DFT results

Crystal, Functional, Remark, Thermochemical reaction threshold ΔE(0 K) [eV]
neutral loss of GeH3 on electron ionization of gaseous Sn(GeH3)Cl3 (products: SnCl3⁺ + GeH3 + 2 e⁻), PBE0-D3(BJ)//ωB97X-D3(BJ), not checked against measurements, 11.30
the gas-phase dissociative electron attachment e⁻ + SiCpF3 → SiF3⁻ + Cp, r²SCAN-D4//ωB97X-D3(BJ), not checked against measurements, 1.07
gas-phase electron-impact dissociative ionization e + HfHCl2 → HfCl2⁺ + H + 2e, CCSD(T)//ωB97X-D3(BJ), not checked against measurements, 10.58
dissociation of an isolated SiClBr3 molecule into SiBr3 and Cl⁻ upon capture of a free electron, CCSD(T)//ωB97X-D3(BJ), not checked against measurements, 0.97
gas-phase ion-pair formation e⁻ + MoCl4(NEt2) → MoCl4⁻ + NEt2⁺ (rearranged) + e⁻, r²SCAN-D4//ωB97X-D3(BJ), not checked against measurements, 4.56
gas-phase dissociative electron attachment e⁻ + SH(NEtMe) → S(NEtMe)⁻ + H, ωB97M-V//ωB97X-D3(BJ), not checked against measurements, 1.71
electron-induced heterolytic cleavage SO2Br2 → SO2Br⁺ + Br⁻ with isomerization of the cation in the gas phase, PBE0-D3(BJ)//ωB97X-D3(BJ), not checked against measurements, 8.58
the gas-phase ion-pair formation e⁻ + AlF3(SMe2) → AlF3⁻ + Me2S⁺ + e⁻, B2GP-PLYP-D3(BJ)//ωB97X-D3(BJ), not checked against measurements, 8.90